First-principles data

At the Meep, on r2SCAN with the gap of HSE06 level, monoclinic PbLaBi3Nb2O11Te (P2_1) (gap: HSE06, wavelength: 248, period: 100, width: 30, height: 180) shows an extinction ratio of the wire-grid polariser at a wavelength of 248 nm of 57.8 dB and a wire-grid polarizer transmittance at 248 nm of 34 %.
At the GGA-PBEsol level, cubic RbSrAsO3 (P2_13) shows a volume per atom of 20.6 Å^3/atom.
According to the Bethe-Salpeter equation (on r2SCAN's bands), Ca2Ti2SnO8 (C2/m) (gap: G0W0) has a BSE-calculated electron–hole binding energy of the lowest-lying spin-singlet exciton of 1.298 eV, a first bright exciton energy above S1 of 151 meV, an energy spacing from the lowest singlet exciton (S1) to the first nondark one of 19 meV, a total oscillator strength of the first bright excitonic transition of 0.44 per nm³, a polarization-maximized oscillator strength of the lowest bright excitonic transition of 1.3 per nm³ and a singlet–triplet exchange splitting of the lowest exciton of 81.5 meV.
At the r²SCAN level, tetragonal V2FeB2 (P4/mbm) shows a formation energy of -0.68 eV per atom.